Ga6NP5 in C222, +2.4% (001) biaxial strain, out-of-plane dimension fixed by PBE -> mean NN distance 2.273 Å, minimum distance from P to its nearest neighbors 2.376 Å, largest P–ligand distance in the first coordination shell 2.439 Å
CuSe in Cmcm, +1.6% biaxial strain in the (001) plane, other dimensions held by PBEsol -> mean NN distance 2.368 Å, minimum distance from Se to its nearest neighbors 2.306 Å, largest Se–ligand distance in the first coordination shell 2.462 Å
CaTi2Ga2 in P4/nmm, on the lattice of CaTi2Pb2 by PBEsol -> mean NN distance 2.914 Å, mean first-shell distance at the Ga site 2.919 Å
InGaO3 in R3c, +1.8% shear strain between [1-100] and [11-20] by PBEsol -> mean NN distance 1.977 Å, minimum distance from Ga to its nearest neighbors 1.937 Å, largest Ga–ligand distance in the first coordination shell 2.122 Å